Calculated properties

Within rev-vdW-DF2, a neutral vacant Nb site (Va$_{Nb}$) (site 4 of 4) in Nb$_4$MoS$_{10}$ (R3m, rhombohedral) (45 atoms per supercell, pure elements as reference) (remark: doubtful: it includes the strain energy of another functional's geometry) is found to have a defect formation energy of 5.6 eV.
A neutral Sb vacancy (site 4 of 5) in In3GaAlSb5 (Imm2) (30-atom cell, from the pure elements) was studied in DFT (PBEsol), where its defect formation energy equals 2.3 eV.
A neutral interstitial O atom (O$_{i}$) in ordered HfS$_{0.2}$Se$_{1.8}$ (P3m1, trigonal) (45 atoms per supercell, pure elements as reference) was studied in HSE06+D3(BJ) (remark: doubtful: it includes the strain energy of another functional's geometry), where its defect formation energy equals -1.7 eV.
A neutral vacant Ge site (Va$_{Ge}$) in LaAl$_3$Ge$_2$ (P6$_3$/mmc, hexagonal) (48 atoms per supercell, pure elements as reference) was studied in r²SCAN+rVV10 (remark: doubtful: it includes the strain energy of another functional's geometry), where its defect formation energy equals 1.1 eV.
Within vdW-DF-C09, a neutral O vacancy in TlCrC2O6 (R-3) (30-atom cell, from the pure elements) (remark: doubtful: it includes the strain energy of another functional's geometry) is found to have a defect formation energy of 4.4 eV.
A neutral vacant Ga site (Va$_{Ga}$) (site 4 of 5) in a sheet of InGa$_5$TeSe$_5$ (36 atoms per supercell, pure elements as reference) was studied in HSE06 hybrid DFT (remark: doubtful: it includes the strain energy of another functional's geometry), where its defect formation energy equals 3.4 eV.
Within r2SCAN meta-GGA, a neutral vacant Co site (Va$_{Co}$) in ZrCo$_2$Zn (P4/mmm, tetragonal) (32 atoms per supercell, pure elements as reference) is found to have a defect formation energy of 1.1 eV.
Within r2SCAN meta-GGA, a neutral In-on-P antisite (site 1 of 4) in InAl3P4 (Pm) (32-atom cell, from the pure elements) is found to have a defect formation energy of 4.0 eV.
Within HSE06 hybrid DFT, a neutral vacant Mg site (Va$_{Mg}$) (next to 1 Hf, 5 Mg and 8 Ni) in Mg$_3$HfNi$_4$ (P4/mmm, tetragonal) (32 atoms per supercell, pure elements as reference) (remark: doubtful: it includes the strain energy of another functional's geometry) is found to have a defect formation energy of 2.3 eV.
Within OFR2, a neutral vacant Ag site (Va$_{Ag}$) in YAgS$_2$ (Pnma, orthorhombic) (32 atoms per supercell, pure elements as reference) (remark: doubtful: it includes the strain energy of another functional's geometry) is found to have a defect formation energy of 1.1 eV.
A neutral vacant Hf site (Va$_{Hf}$) (site 6 of 8) in Hf$_8$CN$_5$ (Cm, monoclinic) (28 atoms per supercell, pure elements as reference) was studied in DFT (PBEsol), where its defect formation energy equals 2.7 eV.
A neutral Al-on-Rh antisite defect (Al$_{Rh}$) in Ru$_2$RhCoAl$_4$ (R$\bar{3}$m, rhombohedral) (32 atoms per supercell, pure elements as reference) was studied in r2SCAN meta-GGA, where its defect formation energy equals 1.8 eV.
Within MACE-MPA-0 (machine-learned potential), a neutral Hf-on-Al antisite defect (Hf$_{Al}$) (site 2 of 2) in Hf$_{12}$ZrAl$_3$ (P4/mmm, tetragonal) (32 atoms per supercell, pure elements as reference) is found to have a defect formation energy of 1.5 eV.
Within r2SCAN meta-GGA, a neutral vacant O site (Va$_{O}$) (next to 1 In) in Ba$_2$InO$_3$Br (P4/nmm, tetragonal) (28 atoms per supercell, pure elements as reference) is found to have a defect formation energy of 4.6 eV.
A neutral Ti vacancy (next to 6 N) in Ti2W4CN5 (P3m1) (48-atom cell, from the pure elements) was studied in DFT (PBEsol), where its defect formation energy equals 3.2 eV.
Within BEEF-vdW, a neutral N-on-Ga antisite defect (N$_{Ga}$) in Sc$_3$GaN (Pm$\bar{3}$m, cubic) (35 atoms per supercell, pure elements as reference) (remark: doubtful: it includes the strain energy of another functional's geometry) is found to have a defect formation energy of 2.0 eV.
Within DFT (PBEsol), a neutral Se-on-Sc antisite (site 1 of 2) in Sc6Sb3AsSe2 (C2/m) (36-atom cell, from the pure elements) is found to have a defect formation energy of 3.3 eV.
A neutral interstitial H atom (H$_{i}$) in RbKAuP (Ama2, orthorhombic) (32 atoms per supercell, pure elements as reference) was studied in PET-OMat-S (machine-learned potential), where its defect formation energy equals 0.3 eV.
Within DFT (PBEsol), a neutral vacant Ca site (Va$_{Ca}$) (5-fold site) in Ca$_2$CdAs$_2$ (Cmc2$_1$, orthorhombic) (30 atoms per supercell, pure elements as reference) (remark: doubtful) is found to have a defect formation energy of 4.1 eV.
A neutral S-on-Ge antisite (site 1 of 4) in SnGe4S2Te3 (Cm) (30-atom cell, from the pure elements) was studied in DFT (PBEsol), where its defect formation energy equals 1.2 eV.
Within r²SCAN+D3(BJ)-ATM, a neutral In vacancy (site 3 of 5) in In5Ga2P3As4 (Cm) (42-atom cell, from the pure elements) (remark: doubtful: it includes the strain energy of another functional's geometry) is found to have a defect formation energy of 4.4 eV.
Within revTPSS, a neutral interstitial O atom (O$_{i}$) in CaMg$_8$Al$_4$ (C2/m, monoclinic) (26 atoms per supercell, pure elements as reference) (remark: doubtful: it includes the strain energy of another functional's geometry) is found to have a defect formation energy of -4.8 eV.
A neutral Cu-on-Ag antisite defect (Cu$_{Ag}$) in AgCu$_6$ (R$\bar{3}$, rhombohedral) (28-atom host supercell, Cu-rich regime) was studied in DFT (PBEsol), where its defect formation energy equals 0.1 eV.
A neutral vacant Se site (Va$_{Se}$) (next to 4 Zn) in Hg$_3$Zn$_3$Se$_2$Te$_4$ (Pmm2, orthorhombic) (24 atoms per supercell, pure elements as reference) was studied in r²SCAN+D3(BJ)-ATM, where its defect formation energy equals 3.6 eV.
Within r²SCAN+D3(BJ), a neutral Zn-on-Mg antisite (site 4 of 4) in Mg4CdZn3O8 (P3m1) (48-atom cell, from the pure elements) is found to have a defect formation energy of 2.5 eV.
Within HSE06 hybrid DFT, a neutral vacant Rb site (Va$_{Rb}$) in Rb$_2$ThCl$_2$I$_4$ (C2/m, monoclinic) (36 atoms per supercell, pure elements as reference) (remark: doubtful: it includes the strain energy of another functional's geometry) is found to have a defect formation energy of 4.8 eV.
A neutral vacant vanadium site (Va$_{V}$) in Ti$_2$VO$_6$ (P4$_2$/mnm, tetragonal) (36 atoms per supercell, pure elements as reference) was studied in DFT-LDA (remark: doubtful: it includes the strain energy of another functional's geometry), where its defect formation energy equals 8.0 eV.
Within HSE06 hybrid DFT, a neutral O interstitial in IrAgCu2Al4 (P3m1) (32-atom cell, from the pure elements) (remark: doubtful: it includes the strain energy of another functional's geometry) is found to have a defect formation energy of -2.2 eV.
A neutral vacant Pd site (Va$_{Pd}$) in KPdH (Cmcm, orthorhombic) (36 atoms per supercell, pure elements as reference) was studied in MACE-MPA-0 (machine-learned potential), where its defect formation energy equals 0.5 eV.
A neutral Pd-on-Zr antisite defect (Pd$_{Zr}$) (12-fold site) in Zr$_6$PdTe$_2$ (P31m, trigonal) (27 atoms per supercell, pure elements as reference) was studied in r²SCAN+SOC (remark: doubtful: it includes the strain energy of another functional's geometry), where its defect formation energy equals 0.4 eV.
Within SevenNet-l3i5 (machine-learned potential), a neutral vacant N site (Va$_{N}$) (site 2 of 4) in Sc$_4$InAlN$_6$ (P2/m, monoclinic) (24 atoms per supercell, pure elements as reference) is found to have a defect formation energy of 2.8 eV.
A neutral vacant Ti site (Va$_{Ti}$) in Ti$_4$CoBi$_2$ (C2/c, monoclinic) (28 atoms per supercell, pure elements as reference) was studied in PET-OMat-S (machine-learned potential), where its defect formation energy equals 1.8 eV.